Calculated properties

Task: estimate the hybrid DFT (HSE06) result for Zr replacing W (Zr(W)) in VTi2WC4 (space group P-1) (1 of 4 replaced).
Answer: average DOS within approximately ±0.4 eV of the Fermi level 0.298 states/eV per atom